First-principles data

Formula & Case & Theory & Remark & Bond length P-H [Å] & Shortest bond length P-W (to the surface) [Å] & Longest bond length P-W (to the surface) [Å] & Height above the adsorbate-free surface's top heavy atom [Å] \\
\hline
uncovered (110) face of tungsten & P atom (in HP; bonded to H, and to 4 W of the surface) of reacted PH3 (split into HP (on W) and 2 × H (on W)), 0.88 nm⁻² coverage & r2SCAN+rVV10 & other products may be lower & 1.42 & 2.38 & 2.74 & 1.7 \\